Computed values

formula  case  method  remark  log10 of the reaction probability per collision from the gas (300 °C, if the layer doesn't block it)
reaction Ir(C2H4)2(Cp)* → Ir(C2H4)2* + (Cp)* on Ir(111) precovered with 5.0 O per nm²  lateral cell area: 1.61 nm²  harmonic transition-state theory on optB88-vdW//rev-vdW-DF2  the same calculation in rev-vdW-DF2 missed its lab check on clean surfaces' barriers; any barrier to entering the layer is left out; the saddle is mainly another motion than the bond's breaking; may be too fast, as any rise to the separated fragments isn't counted  -4.9